Calculated properties

* amorphous Hf2Si2O5N2, reaction Si-O + HCl → Si-Cl + H-O of one molecule with one Si-O bond, at one 1.6 Å bond picked for a low transition state and for a low product, with the attacked Si bonded to 3 O and 1 N, and the leaving O to 1 Si and 1 Hf at an angle of 137° to the bond: PBE0-D3(BJ) on r2SCAN+rVV10 geometries (remark: a learned potential made the glass; the attacked bond doesn't fully break; a higher saddle may lie on the way) computed HOMO–LUMO gap of the transition-state cell at Γ 4.97 eV